Simulation summary

[r2SCAN+U] cesium nickel oxide CsNiO₂ (space group C2/m, #12): energy of formation = -1.23 eV/atom
[r²SCAN] Sr21La6O26 (space group I4/mmm): net moment = 0.00 μB/atom